DFT results

Compound & System & Functional & Remark & Thermodynamic threshold (T = 0 K) [eV] \\
\hline
the gas-phase dissociative electron attachment e⁻ + CHBrI → CBrI + H⁻ & - & CCSD(T)//ωB97X-D3(BJ) & not checked against measurements & 3.02 \\
gas-phase dissociative electron attachment e⁻ + nPrCHO → nPr + HCO⁻ & parent molecule: butanal & r2SCAN-D4//ωB97X-D3(BJ) & not checked against measurements & 3.05 \\
gas-phase dissociative electron attachment e⁻ + InCl2(OPh) → InCl2⁻ + OPh & - & B2GP-PLYP-D3(BJ)//ωB97X-D3(BJ) & not checked against measurements; spin-contaminated & -0.93 \\
the gas-phase dissociative ionization e⁻ + SiF2(NH2)2 → SiF2(NH2) + NH2⁺ + 2 e⁻ & - & ωB97M-V//ωB97X-D3(BJ) & not checked against measurements & 16.21 \\